Computed values

DFT (LDA) predicts that (Sc, F) co-substituted perovskite SrTiO3 (1 Sc on Ti sites and 1 F on O sites per 4 formula units) (Pm-symmetry configuration, lowest in energy of those found, stress σ = 0, pseudocubic directions with c ≥ b ≥ a) (remark: not checked against measurements; functionals disagree on how polar it is; the cell is polar, so this may be a frozen ferroelectric's response; omits the quantum motion that keeps real SrTiO3 non-polar; includes local shifts around the defects) has a formal-charge ionic polarization of 1.1 μC cm⁻². DFT (LDA) gives perovskite-phase BiScO3 (space group R3c, zero stress, pseudocubic axes with a ≤ b ≤ c) (remark: not checked against measurements; the cell is polar, so this may be a frozen ferroelectric's response) a formal-charge ionic polarization of 70.5 μC cm⁻².